LAK gives InGaAl4N5As in Cm a density of states within about 0.4 eV of the Fermi level of 0.032 states/eV per atom.

GGA-PBEsol predicts that Ca2MgS3 in Cc has an electron effective mass of 0.33 m_e.

HSE gives TiPH in F-43m a formation energy of -0.2 eV/atom.

BLYP gives ZrTiN2 in P-6m2 a density of states within about 0.2 eV of the Fermi level of 0.280 states/eV per atom and a mean Fermi velocity of 4.162 10⁵ m/s.

DFT-LDA predicts that OsOI2 in Immm (remark: doubtful: it includes the strain energy of another functional's geometry) has a formation energy of -0.7 eV/atom.

r²SCAN predicts that Ca3Cu2Zn2P4 in P-3m1 (-3% uniaxial strain along [0001]) (remark: without LO-TO splitting) has a highest zone-center phonon of 331 cm-1.

optPBE-vdW gives YLuInO2 in I4mm a formation energy of -2.6 eV/atom.

BEEF-vdW gives TiAl3-type TaNi3 a formation energy of -0.3 eV/atom.